## Ag1 Cl6 Co1 K2 (space group P-3m1, #164)
WC results
average electron effective mass: 1.63 m₀

## Al1 In2 N3 (space group P3m1, #156), +0.5% uniaxial strain along [0001]
DFT (LDA) results
average electron effective mass: 0.09 m₀

## C16H2Br2F10N4 (space group P-1, #2), at 6 GPa
HISS results
average electron effective mass: 2.74 m₀

## SnSe (space group P21/m), -1% uniaxial strain along [100]
HISS+SOC results
average electron effective mass: 0.22 m₀

## YIn3AlN5 (space group Imm2)
hybrid DFT (HSE06) results
average electron effective mass: 0.16 m₀

## carbon diselenide (CSe2) (space group P42/mnm, #136), +2.25% shear strain between [110] and [001]
HSE06+D3 results
average electron effective mass: 1.23 m₀

## ScAl6BP8 (space group P3m1)
DFT-PBEsol results
average electron effective mass: 0.21 m₀

## Pb2CdS2Se (space group Imm2), +1.5% shear strain between [001] and [100]
DFT-PBEsol results
average electron effective mass: 0.17 m₀

## Ti2N2O (space group P-3m1)
r2SCAN+D3(BJ) results
average electron effective mass: 0.68 m₀

## Sr2ScNbO6 (space group Fm-3m)
SCAN+rVV10 results
average electron effective mass: 0.61 m₀

## AgHgSI (space group Pmma)
hybrid DFT (HSE06) results
average electron effective mass: 0.26 m₀

## C6H16Al2Cl4N2 (space group P-1, #2), at 1.5 GPa
GLLB-SC results
average electron effective mass: 0.92 m₀

## Al2 Mg3 P4 (space group C2/c, #15)
DFT-PBEsol results
average electron effective mass: 0.33 m₀

## Hf1 In2 Mg1 O6 (space group R-3, #148), -1% uniaxial strain along [1-100]
hybrid DFT (HSE06) results
average electron effective mass: 0.36 m₀

## C1 Cu1 N1 O1 (space group Cm, #8), +3.6% uniaxial strain along [010], other dimensions held
DFT (LDA) results
average electron effective mass: 1.52 m₀

## Ag2 Bi2 O4 Se2 Zr1 (space group I4/mmm, #139), +1.5% biaxial strain in the (001) plane, other dimensions held
DFT (r2SCAN) results
average electron effective mass: 0.22 m₀